{"compound": "Co4In", "space_group": "I4/m", "method": "r2SCAN meta-GGA", "reflectivity at 450 nm [%]": 53, "reflectivity at 550 nm [%]": 59, "reflectivity at 633 nm [%]": 60, "reflectivity at 650 nm [%]": 61}
{"compound": "BaSrZnGe", "space_group": "F-43m", "method": "r2SCAN meta-GGA", "reflectivity at 450 nm [%]": 68, "reflectivity at 550 nm [%]": 56, "reflectivity at 633 nm [%]": 53, "reflectivity at 650 nm [%]": 54}
{"compound": "Ca4MgB3N6", "space_group": "Im-3m", "method": "r2SCAN meta-GGA", "reflectivity at 450 nm [%]": 11, "reflectivity at 550 nm [%]": 8, "reflectivity at 633 nm [%]": 5, "reflectivity at 650 nm [%]": 4}
{"compound": "Tb4HfAl15", "space_group": "R-3m", "method": "r2SCAN meta-GGA", "reflectivity at 450 nm [%]": 58, "reflectivity at 550 nm [%]": 57, "reflectivity at 633 nm [%]": 57, "reflectivity at 650 nm [%]": 58}
{"compound": "Ca3PtIn5", "space_group": "P-62m", "method": "r2SCAN meta-GGA", "reflectivity at 450 nm [%]": 60, "reflectivity at 550 nm [%]": 68, "reflectivity at 633 nm [%]": 65, "reflectivity at 650 nm [%]": 64}
{"compound": "Cs2TlTeSe", "space_group": "P2_1/m", "method": "r²SCAN+rVV10", "reflectivity at 450 nm [%]": 21, "reflectivity at 550 nm [%]": 19, "reflectivity at 633 nm [%]": 16, "reflectivity at 650 nm [%]": 16}
{"compound": "Y4BiAs2Se", "space_group": "P2/m", "method": "r²SCAN+rVV10", "reflectivity at 450 nm [%]": 34, "reflectivity at 550 nm [%]": 32, "reflectivity at 633 nm [%]": 31, "reflectivity at 650 nm [%]": 31}
{"compound": "Lu2ReC2", "space_group": "Pnma", "method": "r2SCAN meta-GGA", "reflectivity at 450 nm [%]": 45, "reflectivity at 550 nm [%]": 43, "reflectivity at 633 nm [%]": 43, "reflectivity at 650 nm [%]": 43}
{"compound": "SrPd3Sn", "space_group": "Imma", "method": "r2SCAN meta-GGA", "reflectivity at 450 nm [%]": 54, "reflectivity at 550 nm [%]": 52, "reflectivity at 633 nm [%]": 48, "reflectivity at 650 nm [%]": 49}
{"compound": "YMgZr2Ir4", "space_group": "R-3m", "method": "r2SCAN meta-GGA", "reflectivity at 450 nm [%]": 40, "reflectivity at 550 nm [%]": 42, "reflectivity at 633 nm [%]": 50, "reflectivity at 650 nm [%]": 52}
{"compound": "PdPtCu2", "space_group": "R3m", "method": "r2SCAN meta-GGA", "reflectivity at 450 nm [%]": 59, "reflectivity at 550 nm [%]": 62, "reflectivity at 633 nm [%]": 66, "reflectivity at 650 nm [%]": 66}
{"compound": "BaGe2", "space_group": "P-3m1", "method": "r2SCAN meta-GGA", "reflectivity at 450 nm [%]": 48, "reflectivity at 550 nm [%]": 45, "reflectivity at 633 nm [%]": 46, "reflectivity at 650 nm [%]": 47}
{"compound": "Pu2Os3Si", "space_group": "R-3m", "method": "r2SCAN meta-GGA", "reflectivity at 450 nm [%]": 54, "reflectivity at 550 nm [%]": 60, "reflectivity at 633 nm [%]": 64, "reflectivity at 650 nm [%]": 64}
{"compound": "Zr3NiPt2ZnIn2", "space_group": "Amm2", "method": "r2SCAN meta-GGA", "reflectivity at 450 nm [%]": 51, "reflectivity at 550 nm [%]": 55, "reflectivity at 633 nm [%]": 56, "reflectivity at 650 nm [%]": 56}
{"compound": "BaBi3", "space_group": "Cmcm", "method": "r²SCAN+rVV10", "reflectivity at 450 nm [%]": 48, "reflectivity at 550 nm [%]": 61, "reflectivity at 633 nm [%]": 66, "reflectivity at 650 nm [%]": 67}
{"compound": "Ba2In3Ga4Sn", "space_group": "P-4m2", "method": "r2SCAN meta-GGA", "reflectivity at 450 nm [%]": 63, "reflectivity at 550 nm [%]": 60, "reflectivity at 633 nm [%]": 58, "reflectivity at 650 nm [%]": 58}
{"compound": "Pt6GaSi", "space_group": "I-42m", "method": "r2SCAN meta-GGA", "reflectivity at 450 nm [%]": 57, "reflectivity at 550 nm [%]": 58, "reflectivity at 633 nm [%]": 57, "reflectivity at 650 nm [%]": 56}
{"compound": "Rh4Cu3Sb", "space_group": "I4/mmm", "method": "r2SCAN meta-GGA", "reflectivity at 450 nm [%]": 53, "reflectivity at 550 nm [%]": 57, "reflectivity at 633 nm [%]": 56, "reflectivity at 650 nm [%]": 56}
{"compound": "BaCu2Sb2", "space_group": "I4/mmm", "method": "r2SCAN meta-GGA", "reflectivity at 450 nm [%]": 43, "reflectivity at 550 nm [%]": 50, "reflectivity at 633 nm [%]": 51, "reflectivity at 650 nm [%]": 51}
{"compound": "Ti4NiN2", "space_group": "Cmcm", "method": "r2SCAN meta-GGA", "reflectivity at 450 nm [%]": 47, "reflectivity at 550 nm [%]": 48, "reflectivity at 633 nm [%]": 52, "reflectivity at 650 nm [%]": 52}
{"compound": "Ba3Au3Ga2", "space_group": "Cmcm", "method": "r2SCAN meta-GGA", "reflectivity at 450 nm [%]": 44, "reflectivity at 550 nm [%]": 49, "reflectivity at 633 nm [%]": 54, "reflectivity at 650 nm [%]": 53}
{"compound": "Nb8W", "space_group": "I4/mmm", "method": "r2SCAN meta-GGA", "reflectivity at 450 nm [%]": 58, "reflectivity at 550 nm [%]": 55, "reflectivity at 633 nm [%]": 57, "reflectivity at 650 nm [%]": 57}
{"compound": "Co2GaAl", "space_group": "Fm-3m", "method": "r2SCAN meta-GGA", "reflectivity at 450 nm [%]": 41, "reflectivity at 550 nm [%]": 52, "reflectivity at 633 nm [%]": 55, "reflectivity at 650 nm [%]": 55}
{"compound": "Pd7BiSb2", "space_group": "I4/mmm", "method": "r2SCAN meta-GGA", "reflectivity at 450 nm [%]": 50, "reflectivity at 550 nm [%]": 56, "reflectivity at 633 nm [%]": 59, "reflectivity at 650 nm [%]": 60}